Calculated properties

formula, case, theory, remark, result
amorphous InGaZnO4 (cooled at 270 K/ps), "Ga atom (bonded to 5 O at 1.82 to 2.09 Å), defect-free, quenched sample 2", DFT (r2SCAN), such values missed their lab check; a learned potential made the glass, quadrupole coupling C_Q of ⁷¹Ga -10.8 MHz; field-gradient asymmetry η 0.71
gas-phase protolysis Ir(acac)(CO)2 + HI → IrI(CO)2 + Hacac, "Hacac: acetylacetone (enol), acac: acetylacetonate", PBE0-D3(BJ)//ωB97X-D3(BJ), the same calculation in ωB97M-V missed its lab check on activation energies; the saddle lies below the separated products, "activation enthalpy at 298 K (from separated reactants, singlet path) 45.3 kJ/mol"
wurtzite AlN, "nearest-neighbor V_Al–Mg_Al pair, most stable geometry for each charge state", DD-r2SCAN, the spin is unsure; not checked against measurements, "relaxation volume (charge -1, Fermi level at the valence band top) 9.2 Å³; relaxation volume (charge -1, Fermi level at the conduction band bottom) 2.2 Å³; slope of the formation energy with tensile biaxial strain in the (001) plane (charge -1, Fermi level at the valence band top) -313 meV/%; slope of the formation energy with tensile strain under uniaxial stress along [100] (charge -1, Fermi level at the valence band top, minimum over orientations) -116 meV/%; slope of the formation energy with tensile strain under uniaxial stress along [100] (charge -1, Fermi level at the valence band top, maximum over orientations) -109 meV/%"
one F atom on free-standing monolayer h-BN with a four-atom hole (one N and its three neighbours) whose 6 rim atoms are replaced by O, -, transition-state theory on r2SCAN+rVV10, "not checked against measurements; rough, by a factor of ten or more; no tunnelling", "log10 of the rate of crossing the barrier through the sheet in s⁻¹ (from where it lands, 25 °C) -14.9; log10 of the prefactor for crossing the barrier through the sheet in s⁻¹ (from where it lands, 25 °C) 13.8; log10 of the rate of crossing the barrier through the sheet in s⁻¹ (from where it lands, 400 °C) 0.9; log10 of the prefactor for crossing the barrier through the sheet in s⁻¹ (from where it lands, 400 °C) 13.7"
the reaction Ir(CH2CHCH2)(CO)3* → Ir(CO)3* + CH2CHCH2* on Ir(111), -, r2SCAN+rVV10//rev-vdW-DF2, the same calculation in rev-vdW-DF2 missed its lab check; a bond is so stretched that an adsorbate may be little more than its pieces; a ligand is bound by another atom than usual; it probably has a faster way to split, activation barrier from the adsorbed reactant 0.55 eV
wurtzite Al0.75Sc0.25N with Be on 12.5% of the cation sites and compensating vacancies on 4.17% of the N sites, "stress-free, one quasi-random Al30Sc12Be6N46 cell, single domain", DFT (PBEsol), the same calculation in r2SCAN+rVV10 missed its lab check, piezoelectric constant d31 -8.8 pm/V; piezoelectric constant d15 -1.9 pm/V
H* on clean Co(0001), coverage of 1.19 × 10¹⁴ cm⁻², r2SCAN+rVV10, -, deformation energy of the surface 0.02 eV; interaction energy of the deformed adsorbate and surface -3.02 eV; nonlocal dispersion term of the adsorption energy -0.04 eV; zero-point energy change on adsorption 0.18 eV; highest harmonic wavenumber of the adsorbate 1181 cm-1
HfO2/SiO2 bilayer on (110) silicon, Si atom (bonded to 1 H at 1.50 Å and 3 Si at 2.37 to 2.38 Å; 5.0 Å from the defect's centre; 0.6 Å into the Si from the Si/SiO2 interface at the channel's lower face) at interstitial H (charge +1; 1.5 Å into the amorphous SiO2 from the SiO2/HfO2 interface nearest the channel's lower face) in a stack, hybrid DFT (HSE06), one small model of the interface, intrinsic-atomic-orbital (IAO) charge of Si (ground state) 0.01 e
"Si(100)-(2×1), with one F on each dimer atom", "etch step (*Ge)2(*GeF)SiF + F2(g) → (*Ge)2SiF2 + *GeF2 (F2 breaking the Si-Ge dimer bond; Ge in place of three of the site's Si neighbours), 1.18 nm² cell", HSE06-D3(BJ)//r2SCAN+rVV10, not checked against measurements, reaction energy (from the separated reactants to the product) -7.37 eV
the gas-phase ion-pair formation e⁻ + CoCl2(OH) → CoCl2⁺ + OH⁻ + e⁻, -, B2GP-PLYP-D3(BJ)//ωB97X-D3(BJ), not checked against measurements, thermochemical threshold energy at 0 K 10.64 eV
"Si-O bond breaking (Ti silicate cluster: Si(OH)3-OTi(OH)3, etchant: H3PO4, solvent: water)", "plus 3 explicit H2O, etchant conc. 1 M, proceeding associatively on a path other than the lowest found", LC-ωPBE-D3(BJ)/SMD//B3LYP-D4, "this method missed its lab check; the metal has fewer neighbors than in many solids, so may react far more easily than its film; the metal may hold too few waters; forms with a further bridge, which can be much lower, were left out", Gibbs energy barrier at 25 °C (largest rise from the reactants or any minimum reached first) 75.3 kJ/mol
Ni in place of one Si atom 0.3 Å below the Ni/Si-terminated NiSi(111) surface, "indexed with b < a < c, Ni off-site after relaxation", rev-vdW-DF2, -, height of Ni above the clean surface's top atoms -0.78 Å; displacement of Ni from the lattice site 1.46 Å; distance from Ni to the nearest Si 2.14 Å; distance from Ni to the nearest Ni 2.34 Å; Bader charge of Ni -0.52 e; largest displacement of a host atom 0.31 Å